Ca3 Cu1 (No. 123) | r2SCAN meta-GGA | N_3d(E_F) of Ca in states/(eV·Ca atom) 0.80 | N_3d(E_F) of Cu in states/(eV·Cu atom) 0.055
In3 Mg3 Ni1 Pt2 (No. 189) | r2SCAN meta-GGA | N_3d(E_F) of Ni in states/(eV·Ni atom) 0.35 | N_5d(E_F) of Pt in states/(eV·Pt atom) 0.16 | N_5s(E_F) of In in states/(eV·In atom) 0.079 | N_5p(E_F) of In in states/(eV·In atom) 0.41
Ba2 Ir1 N1 Pt1 (No. 123) | r2SCAN+rVV10 | N_5d(E_F) of Ba in states/(eV·Ba atom) 0.14 | N_5d(E_F) of Ir in states/(eV·Ir atom) 0.37 | N_5d(E_F) of Pt in states/(eV·Pt atom) 0.064 | N_2p(E_F) of N in states/(eV·N atom) 0.22
NbMo3Mn8 (P3m1) | r2SCAN meta-GGA | N_4d(E_F) of Nb in states/(eV·Nb atom) 0.52 | N_4d(E_F) of Mo in states/(eV·Mo atom) 0.64 | N_3d(E_F) of Mn in states/(eV·Mn atom) 0.43
Y4Sb2AsTe (P2/m) | r2SCAN+rVV10 | N_4d(E_F) of Y in states/(eV·Y atom) 0.37 | N_5s(E_F) of Sb in states/(eV·Sb atom) 0.002 | N_5p(E_F) of Sb in states/(eV·Sb atom) 0.073 | N_4s(E_F) of As in states/(eV·As atom) 0.002 | N_4p(E_F) of As in states/(eV·As atom) 0.056 | N_5s(E_F) of Te in states/(eV·Te atom) 0.003
Sc6RhBi2 (P-62m) | r2SCAN meta-GGA | N_3d(E_F) of Sc in states/(eV·Sc atom) 0.71 | N_4d(E_F) of Rh in states/(eV·Rh atom) 0.21 | N_6s(E_F) of Bi in states/(eV·Bi atom) 0.009 | N_6p(E_F) of Bi in states/(eV·Bi atom) 0.059
Fe1 Hf3 (No. 71) | r2SCAN meta-GGA | N_5d(E_F) of Hf in states/(eV·Hf atom) 0.62 | N_3d(E_F) of Fe in states/(eV·Fe atom) 0.42
Al5 Co1 V1 (No. 123) | r2SCAN meta-GGA | N_3d(E_F) of V in states/(eV·V atom) 0.77 | N_3d(E_F) of Co in states/(eV·Co atom) 0.41 | N_3p(E_F) of Al in states/(eV·Al atom) 0.12
Fe3 Si4 (No. 12) | r2SCAN meta-GGA | N_3d(E_F) of Fe in states/(eV·Fe atom) 0.47 | N_3p(E_F) of Si in states/(eV·Si atom) 0.14
Mg3 Pd12 Sc1 (No. 123) | r2SCAN meta-GGA | N_3d(E_F) of Sc in states/(eV·Sc atom) 0.47 | N_4d(E_F) of Pd in states/(eV·Pd atom) 0.87
LaCo5P2 (Immm) | r2SCAN meta-GGA | N_5d(E_F) of La in states/(eV·La atom) 0.43 | N_4f(E_F) of La in states/(eV·La atom) 0.080 | N_3d(E_F) of Co in states/(eV·Co atom) 0.81 | N_3p(E_F) of P in states/(eV·P atom) 0.21
BaSrIn2Ge2 (P-3m1) | r2SCAN meta-GGA | N_5d(E_F) of Ba in states/(eV·Ba atom) 0.60 | N_4d(E_F) of Sr in states/(eV·Sr atom) 0.37 | N_5s(E_F) of In in states/(eV·In atom) 0.047 | N_5p(E_F) of In in states/(eV·In atom) 0.29 | N_4s(E_F) of Ge in states/(eV·Ge atom) 0.013 | N_4p(E_F) of Ge in states/(eV·Ge atom) 0.25
Al1 Nb4 Ta5 (No. 12) | r2SCAN meta-GGA | N_5d(E_F) of Ta in states/(eV·Ta atom) 0.90 | N_4d(E_F) of Nb in states/(eV·Nb atom) 0.89 | N_3p(E_F) of Al in states/(eV·Al atom) 0.27
Tb3Ga5 (Pnma) | r2SCAN meta-GGA | N_5d(E_F) of Tb in states/(eV·Tb atom) 0.64 | N_4s(E_F) of Ga in states/(eV·Ga atom) 0.022 | N_4p(E_F) of Ga in states/(eV·Ga atom) 0.30
S2 Se1 Sn3 (No. 164) | r2SCAN+rVV10 | N_5s(E_F) of Sn in states/(eV·Sn atom) 0.004 | N_5p(E_F) of Sn in states/(eV·Sn atom) 0.015 | N_4p(E_F) of Se in states/(eV·Se atom) 0.006 | N_3p(E_F) of S in states/(eV·S atom) 0.006
In2 La1 Mg1 (No. 225) | r2SCAN meta-GGA | N_5d(E_F) of La in states/(eV·La atom) 0.56 | N_4f(E_F) of La in states/(eV·La atom) 0.19 | N_5s(E_F) of In in states/(eV·In atom) 0.079 | N_5p(E_F) of In in states/(eV·In atom) 0.45